Simulation summary

Crystal, Symmetry, System, Theory, Median free path (heat carriers) [nm], Median speed (heat carriers) [km/s], Median lifetime (heat carriers) [ps]
Bi4Te3S3, R3m, at 300 K, r2SCAN+rVV10, 40, 1.4, 28
tetragonal BaCu4TiO(PO4)4, P4212, absolute temperature 600 K, r²SCAN, 7.9, 2.3, 3.6